Compound; Symmetry; System; Theory; Remark; Result
β-SiC; -; Fe at the C position (Fe_C), charge state +3, 3 unpaired electrons, off-site Fe resembling a vacancy-interstitial pair, free-carrier scattering neglected; PBEsol (partly with r²SCAN force constants) + T-matrix and Boltzmann transport; "the same calculation in r2SCAN missed its lab check on dopants that give free carriers; the defect's scattering is probably a little low; leaves out scattering by the defect's spin or reorientation; may not be converged in the phonon mesh; rough, as it's largely extrapolated to long waves; from a small supercell, whose images affect the defect strongly"; phonon heat conductivity for 1 × 10²¹ defects per cubic centimeter at 300 K 60.2 W/mK
GaInZnO4; R3m; Sb at the Zn position (Sb_Zn), ordered supercell, q = +2, 1 unpaired e⁻, free carriers excluded as phonon scatterers, 1×10²⁰ defects/cm³, averaged over all directions; r²SCAN + T-matrix and Boltzmann transport; "this method missed its lab check on dopants that give free carriers; leaves out scattering by the defect's spin or reorientation; the real, disordered material conducts heat much less well"; κL (300 K, defect mass perturbation only) 21.4 W/mK